Simulation summary

unsupported 6-cation-layer ZrO₂ (001) slab cleaved from the monoclinic P21/c phase, both in-plane lattice parameters strained by -1.5%, bare faces by HSE06 on r2SCAN+rVV10 geometries (remark: this method missed its lab check; the k-mesh can miss a band edge) => bulk-referenced ionization potential (average of the two surfaces) 8.49 eV
Pca2_1 HfO₂ (011) slab in vacuum (4 cation layers), P along c, 1 F⁻ adsorbed on the P+ surface and 1 F substituting for O on the P− surface per 37 Å² by one-shot HSE06 on r2SCAN+rVV10 orbitals and geometries (remark: not checked against measurements; the k-mesh can miss a band edge) => ionization potential (IP) on the positive-polarization side 9.08 eV, E_vac − E_VBM at the negative polar surface 7.19 eV, electron affinity (EA) on the face with positive polarisation charge 3.34 eV, electron affinity (EA) on the face with negative polarisation charge 1.45 eV, theoretical bandgap energy (counting any surface states) 5.7 eV
unsupported 4-cation-layer Hf₀.₅Zr₀.₅O₂ (111) slab cleaved from the monoclinic P21/c phase, layered order with Hf and Zr each on every other plane, no surface passivation by one-shot HSE06 on r2SCAN+rVV10 orbitals and geometries (remark: this method missed its lab check; the k-mesh can miss a band edge) => bulk-referenced ionization potential (average of the two surfaces) 8.02 eV